Q: What does r²SCAN+rVV10 give for a free-standing (001) slab of monoclinic (P21/c) Hf0.5Zr0.5O2 with 8 cation layers (alternate-plane Hf/Zr ordering, with in-plane lattice relaxation, areas of the bulk-truncated slab, bare surfaces) (remark: the same calculation in HSE06 missed its lab check; the k-mesh can miss a band edge)?
A: The ionisation energy (from the bulk band edge, face with the higher vacuum level) is 7.95 eV and the ionisation energy (from the bulk band edge, face with the lower vacuum level) is 7.77 eV.

Q: What does r²SCAN+rVV10 give for an unsupported (001) nanosheet comprising 2 cationic layers of t-ZrO2 (P42/nmc) (indexed using lattice constants 3.6 × 3.6 × 5.2 Å, uncoated, variable-cell relaxation in plane, as-cut area basis) (remark: the same calculation in HSE06 missed its lab check; the k-mesh can miss a band edge)?
A: The ionisation energy (from the bulk band edge, mean of both faces) is 7.90 eV.

Q: What does r²SCAN+rVV10 give for a free-standing (201) slab of antipolar orthorhombic (Pbca) HfO2 with 12 cation layers (pristine surface, indexed using lattice parameters 10.0, 5.2 and 5.0 Å) (remark: not checked against measurements; the k-mesh can miss a band edge)?
A: The ionisation energy (mean of both faces) is 6.16 eV, the electron affinity (mean of both faces) is 1.88 eV and the theoretical band gap (counting any surface states) is 4.28 eV.